wurtzite GaN in P63mc, Ru on Ga's site
functional: DD-RSH-CAM
dNN(Ru–N) at q = 0: 1.98 Å
Δr(Ru) from the lattice site, q = 0: 0.11 Å
dNN(Ru–N) at q = -1: 2.10 Å
Δr(Ru) from the lattice site, q = -1: 0.15 Å